Calculated properties

BF3* → BF2* + F* on Ru(0001) was studied in rev-vdW-DF2, where its B-F bond length in the transition state (breaking bond) equals 2.25 Å, its imaginary frequency of the transition state (magnitude, rigid slab) equals 136 cm⁻¹, its Q_ads^TS (Bader, net) equals -0.69 e and its ZPE correction to the forward barrier equals -0.06 eV.